{"compound": "GaBAs2", "space_group": "P3m1", "system": "(11-20) surface, 3.7 Å film", "method": "PET-OMat-S+D3(BJ) (machine-learned potential)", "surface energy per unit area [J/m2]": 0.61}
{"compound": "trigonal LiBaInCl₆(112̄0)", "space_group": "P312", "system": "13.1 Å thick film", "method": "HISS", "remark": "doubtful: it includes the strain energy of another functional's geometry", "surface energy per unit area [J/m2]": 0.20}
{"compound": "Zn2AlNO2", "space_group": "Cmc21", "system": "(100) surface, 9.5 Å film", "method": "DFT-PBEsol", "surface energy per unit area [J/m2]": 0.88}
{"compound": "Nb2BAs", "space_group": "P63/mmc", "system": "(11-20) surface, 5.0 Å film", "method": "DFT-HSE06", "remark": "doubtful: it includes the strain energy of another functional's geometry", "surface energy per unit area [J/m2]": 2.83}